First-principles data

At the r2SCAN + transition-state theory with r2SCAN vibrations level, an adatom of aluminum on the Al-terminated (110) facet of the C2/m phase of CuAl (ideal surface cut, minimum-energy termination, setting with β = 125°) (remark: this method missed its lab check on pure metals' adatoms; this ideal face wouldn't be stable in equilibrium; the path runs obliquely to this direction) shows a log10 of the defect's own diffusion coefficient in cm²/s at 300 °C (along [1-10]) of -7.2. At the r2SCAN + transition-state theory with r2SCAN vibrations level, Ta adatom on D0_22 Al3Ta(101) (Al-terminated) (bulk-truncated surface, most stable termination) (remark: this method missed its lab check on pure metals' adatoms; its lowest form is Ta on Al's site plus Al adatom; a lower path may exist; this ideal face wouldn't be stable in equilibrium) shows a log10 of the defect's own diffusion coefficient in cm²/s at 300 °C (along [010]) of -16.8, a log10 of the surface mass-transport diffusivity δD in cm³/s at 100 °C (along [010], stoichiometric crystal) of -34.8, a log10 of the surface mass-transport diffusivity δD in cm³/s at 300 °C (along [010], stoichiometric crystal) of -26.5 and a log10 of the surface mass-transport diffusivity δD in cm³/s at 400 °C (along [010], stoichiometric crystal) of -24.2. At the RPBE + transition-state theory with r2SCAN vibrations level, the Y vacancy on Al/Y-terminated D019 Al3Y(10-10) (bulk-truncated surface, most stable termination) (remark: the same calculation in r2SCAN missed its lab check on pure metals' adatoms; a lower path may exist) shows a log10 of the defect's own diffusion coefficient in cm²/s at 300 °C (along [001]) of -19.4, a log10 of the surface mass-transport diffusivity δD in cm³/s at 100 °C (along [001], stoichiometric crystal) of -46.1, a log10 of the surface mass-transport diffusivity δD in cm³/s at 300 °C (along [001], stoichiometric crystal) of -32.6 and a log10 of the surface mass-transport diffusivity δD in cm³/s at 400 °C (along [001], stoichiometric crystal) of -28.8. According to RPBE + transition-state theory with r2SCAN vibrations, Si on Ir's site paired with one Ir vacancy in IrSi (Pnma) (remark: the same calculation in r2SCAN missed its lab check on diffusion in compounds; the perfect crystal would probably distort at 0 K; a lower path may exist; the crystal distorts easily, so it may depend on the cell) has a log10 of the defect's own diffusion coefficient in cm²/s at 300 °C (along a) of -28.3. At the RPBE + transition-state theory with r2SCAN vibrations level, the aluminum vacancy at the aluminum-terminated (001) face of Al3Ti in the D022 structure (bulk-truncated surface, most stable termination) (remark: the same calculation in r2SCAN missed its lab check on pure metals' adatoms) shows a log10 of the defect's own diffusion coefficient in cm²/s at 300 °C of -4.3, a log10 of the surface mass-transport diffusivity δD in cm³/s at 100 °C (stoichiometric crystal) of -20.9, a log10 of the surface mass-transport diffusivity δD in cm³/s at 300 °C (stoichiometric crystal) of -16.8 and a log10 of the surface mass-transport diffusivity δD in cm³/s at 400 °C (stoichiometric crystal) of -15.6. At the RPBE + transition-state theory with r2SCAN vibrations level, Sc_Si–V_Si defect complex in ScSi (Cmcm) (remark: the same calculation in r2SCAN missed its lab check on diffusion in compounds) shows a log10 of the defect's own diffusion coefficient in cm²/s at 300 °C (along b) of -29.9. At the r2SCAN + transition-state theory with r2SCAN vibrations level, Nb adatom on D0_22 Al3Nb(110) (Al-terminated) (bulk-truncated surface, most stable termination) (remark: this method missed its lab check on pure metals' adatoms; its lowest form is Nb on Al's site plus Al adatom; may include the magnetism of the slab's underside; uses lower magnetic states in which it wasn't relaxed) shows a log10 of the defect's own diffusion coefficient in cm²/s at 300 °C (along [-110]) of -11.0, a log10 of the surface mass-transport diffusivity δD in cm³/s at 100 °C (along [-110], stoichiometric crystal) of -51.7, a log10 of the surface mass-transport diffusivity δD in cm³/s at 300 °C (along [-110], stoichiometric crystal) of -36.9 and a log10 of the surface mass-transport diffusivity δD in cm³/s at 400 °C (along [-110], stoichiometric crystal) of -32.8. At the RPBE + transition-state theory with r2SCAN vibrations level, an adsorbed silicon atom on the Si-terminated surface of (10-11)-oriented C40 TaSi2 (lowest-energy displacement pattern found for the top atoms in the termination's own unit cell) (remark: the same calculation in r2SCAN missed its lab check on pure metals' adatoms) shows a log10 of the defect's own diffusion coefficient in cm²/s at 300 °C (along [010]) of -6.2, a log10 of the surface mass-transport diffusivity δD in cm³/s at 100 °C (along [010], stoichiometric crystal) of -19.7, a log10 of the surface mass-transport diffusivity δD in cm³/s at 300 °C (along [010], stoichiometric crystal) of -16.5 and a log10 of the surface mass-transport diffusivity δD in cm³/s at 400 °C (along [010], stoichiometric crystal) of -15.5. According to r2SCAN + transition-state theory with r2SCAN vibrations, a single Si vacancy at the mixed Rh/Si-terminated RhSi(101) surface (MnP type) (lowest-energy displacement pattern found for the top atoms in the termination's own unit cell) (remark: this method missed its lab check on pure metals' adatoms; a lower path may exist; uses lower magnetic states in which it wasn't relaxed) has a log10 of the defect's own diffusion coefficient in cm²/s at 300 °C (across [010]) of -23.7, a log10 of the surface mass-transport diffusivity δD in cm³/s at 100 °C (across [010], stoichiometric crystal) of -56.7, a log10 of the surface mass-transport diffusivity δD in cm³/s at 300 °C (across [010], stoichiometric crystal) of -39.6 and a log10 of the surface mass-transport diffusivity δD in cm³/s at 400 °C (across [010], stoichiometric crystal) of -34.9. According to r2SCAN + transition-state theory with r2SCAN vibrations, the Lu adatom on the Lu/Si-terminated (001) surface of CrB-type LuSi (ideal bulk termination) (remark: this method missed its lab check on pure metals' adatoms; uses lower magnetic states in which it wasn't relaxed; this ideal face wouldn't be stable in equilibrium) has a log10 of the defect's own diffusion coefficient in cm²/s at 300 °C (across [100]) of -15.5, a log10 of the surface mass-transport diffusivity δD in cm³/s at 100 °C (across [100], stoichiometric crystal) of -52.9, a log10 of the surface mass-transport diffusivity δD in cm³/s at 300 °C (across [100], stoichiometric crystal) of -37.6 and a log10 of the surface mass-transport diffusivity δD in cm³/s at 400 °C (across [100], stoichiometric crystal) of -33.4. According to r2SCAN + transition-state theory with r2SCAN vibrations, Si on Ni's site paired with one Ni vacancy in NiSi (Pnma) (remark: this method missed its lab check on diffusion in compounds; a lower path may exist) has a log10 of the defect's own diffusion coefficient in cm²/s at 300 °C (along a) of -21.4. According to RPBE + transition-state theory with r2SCAN vibrations, the Al vacancy on Al/Au-terminated P21/m AuAl(10-1) (ideal cut, lowest-energy termination, cell with β = 92°) (remark: the same calculation in r2SCAN missed its lab check on pure metals' adatoms; a lower path may exist; a lower form of the defect may exist; may depend on the cell's size; this ideal face wouldn't be stable in equilibrium) has a log10 of the defect's own diffusion coefficient in cm²/s at 300 °C (across [010]) of -10.4, a log10 of the surface mass-transport diffusivity δD in cm³/s at 100 °C (across [010], stoichiometric crystal) of -29.7, a log10 of the surface mass-transport diffusivity δD in cm³/s at 300 °C (across [010], stoichiometric crystal) of -22.6 and a log10 of the surface mass-transport diffusivity δD in cm³/s at 400 °C (across [010], stoichiometric crystal) of -20.6. At the r2SCAN + transition-state theory with r2SCAN vibrations level, Si_Pd–V_Pd defect complex in Pd2Si (P-62m) (remark: this method missed its lab check on diffusion in compounds; its lowest form is 2 × Pd vacancy plus Si interstitial; the vibrations may not be converged with the k-points; a lower path may exist; the crystal distorts easily, so it may depend on the cell; may be far off, as the crystal is nearly unstable) shows a log10 of the defect's own diffusion coefficient in cm²/s at 300 °C (in the basal plane) of -11.2. At the RPBE + transition-state theory with r2SCAN vibrations level, the point defect v_Ru in AlRu (Pm-3m) (remark: the same calculation in r2SCAN missed its lab check on diffusion in compounds; uses lower magnetic states in which it wasn't relaxed) shows a log10 of the defect's own diffusion coefficient in cm²/s at 300 °C of -19.7. According to RPBE + transition-state theory with r2SCAN vibrations, the Cu vacancy on Al/Cu-terminated D513 Cu2Al3(10-10) (ideal cut, lowest-energy termination) (remark: the same calculation in r2SCAN missed its lab check on pure metals' adatoms; its lowest form is Cu vacancy plus Al on Cu's site plus Cu on Al's site; this ideal face wouldn't be stable in equilibrium) has a log10 of the defect's own diffusion coefficient in cm²/s at 300 °C (across [010]) of -9.4. According to RPBE + transition-state theory with r2SCAN vibrations, the point defect v_Si in W5Si3 (I4/mcm) (remark: the same calculation in r2SCAN missed its lab check on diffusion in compounds) has a log10 of the defect's own diffusion coefficient in cm²/s at 300 °C (along c) of -11.4. At the r2SCAN + transition-state theory with r2SCAN vibrations level, the Al vacancy on Al-terminated C15 Al2Sc(111) (ideal cut, lowest-energy termination) (remark: this method missed its lab check on pure metals' adatoms) shows a log10 of the defect's own diffusion coefficient in cm²/s at 300 °C of -7.2, a log10 of the surface mass-transport diffusivity δD in cm³/s at 100 °C (stoichiometric crystal) of -30.7, a log10 of the surface mass-transport diffusivity δD in cm³/s at 300 °C (stoichiometric crystal) of -23.0 and a log10 of the surface mass-transport diffusivity δD in cm³/s at 400 °C (stoichiometric crystal) of -20.9. According to RPBE + transition-state theory with r2SCAN vibrations, an adsorbed silicon atom on the Si-terminated surface of (021)-oriented C49 TiSi2 (ideal bulk termination) (remark: the same calculation in r2SCAN missed its lab check on pure metals' adatoms; another, rearranged cut of this plane is lower; this ideal face wouldn't be stable in equilibrium) has a log10 of the defect's own diffusion coefficient in cm²/s at 300 °C (along [100]) of -5.3. At the RPBE + transition-state theory with r2SCAN vibrations level, the Rh adatom on Al/Rh-terminated CsCl-type RhAl(110) (ideal cut) (remark: the same calculation in r2SCAN missed its lab check on pure metals' adatoms; uses lower magnetic states in which it wasn't relaxed) shows a log10 of the defect's own diffusion coefficient in cm²/s at 300 °C (across [001]) of -9.3, a log10 of the surface mass-transport diffusivity δD in cm³/s at 100 °C (across [001], stoichiometric crystal) of -43.6, a log10 of the surface mass-transport diffusivity δD in cm³/s at 300 °C (across [001], stoichiometric crystal) of -31.6 and a log10 of the surface mass-transport diffusivity δD in cm³/s at 400 °C (across [001], stoichiometric crystal) of -28.3. According to PBEsol + transition-state theory with r2SCAN vibrations, the point defect v_Si in HfSi2 (Cmcm) (remark: the same calculation in r2SCAN missed its lab check on diffusion in compounds) has a log10 of the defect's own diffusion coefficient in cm²/s at 300 °C (along a) of -12.7. At the r2SCAN + transition-state theory with r2SCAN vibrations level, the Sc adatom on Al-terminated L12 Al3Sc(110) (ideal cut, lowest-energy termination) (remark: this method missed its lab check on pure metals' adatoms; its lowest form is Sc on Al's site plus Al adatom; uses lower magnetic states in which it wasn't relaxed) shows a log10 of the defect's own diffusion coefficient in cm²/s at 300 °C (along [001]) of -10.2, a log10 of the surface mass-transport diffusivity δD in cm³/s at 100 °C (along [001], stoichiometric crystal) of -32.5, a log10 of the surface mass-transport diffusivity δD in cm³/s at 300 °C (along [001], stoichiometric crystal) of -24.1 and a log10 of the surface mass-transport diffusivity δD in cm³/s at 400 °C (along [001], stoichiometric crystal) of -21.8. At the RPBE + transition-state theory with r2SCAN vibrations level, the Rh adatom on Rh-terminated Pnma Rh2Si(100) (bulk-truncated surface, most stable termination) (remark: the same calculation in r2SCAN missed its lab check on pure metals' adatoms) shows a log10 of the defect's own diffusion coefficient in cm²/s at 300 °C (along [010]) of -10.4, a log10 of the surface mass-transport diffusivity δD in cm³/s at 100 °C (along [010], stoichiometric crystal) of -28.1, a log10 of the surface mass-transport diffusivity δD in cm³/s at 300 °C (along [010], stoichiometric crystal) of -21.8 and a log10 of the surface mass-transport diffusivity δD in cm³/s at 400 °C (along [010], stoichiometric crystal) of -20.0. According to r2SCAN + transition-state theory with r2SCAN vibrations, the point defect v_Al in Mo3Al8 (C2/m) (cell_angle_beta 101) (remark: this method missed its lab check on diffusion in compounds) has a log10 of the defect's own diffusion coefficient in cm²/s at 300 °C (along a) of -11.4. At the r2SCAN + transition-state theory with r2SCAN vibrations level, the Ni adatom on Ni/Si-terminated fluorite NiSi2(331) (bulk-truncated surface, most stable termination) (remark: this method missed its lab check on pure metals' adatoms; a lower path may exist; this ideal face wouldn't be stable in equilibrium) shows a log10 of the defect's own diffusion coefficient in cm²/s at 300 °C (along [-110]) of -16.5.